[SevenNet-0 (machine-learned potential)] C1 Cr2 N2 Nb1 [P3m1]: average volume per atom = 10 Å³/atom
[SevenNet-l3i5 (machine-learned potential)] Ba2 O6 Ru1 Ti1 [Fm3̄m]: compression modulus = 159 GPa
[PBEsol] HfSn3S8 [P-4m2]: average volume per atom = 22 Å³/atom
[PET-OMAD-S (machine-learned potential)] Sn5C4Ge [P3m1] (remark: doubtful: it relaxed to a cell whose proportions differ from the given one's by over 8%): minimum optical phonon frequency ω_min at the Γ point (imaginary modes negative) = 40.39 cm⁻¹
[GFN1-xTB (tight binding)] C3 Ge2 [R3̄m]: average volume per atom = 11 Å³/atom
[rev-vdW-DF2] O2 Sc2 Se1 [I4/mmm], at a pressure of 10 GPa: reciprocal of the direction-averaged inverse hole effective mass = 0.465 m₀
[rev-vdW-DF2] TaWSe2Te2 [P3m1]: average DOS within approximately ±0.2 eV of the Fermi level = 0.524 states/eV per atom
[MACE-MPA-0 (machine-learned potential)] CaMn2PAs [P3m1], at 8 GPa (remark: doubtful: it relaxed to a cell whose proportions differ from the given one's by over 8%): average volume per atom = 16 Å³/atom